NiNbSe4, sheet
functional: PBEsol
average nearest-neighbor distance: 2.487 Å
geometric thickness (center to center of the outermost atoms): 3.361 Å
unit-cell parameter a: 3.465 Å
cell length b: 5.448 Å
average of the 6 shortest interatomic distances from the Ni site: 2.478 Å

In3Ni2 [P-3m1, #164], (0001)-plane biaxial strain: +2%, cell clamped out of plane
functional: PBE
lowest zone-center optical phonon frequency (negative if imaginary): 95.22 cm^-1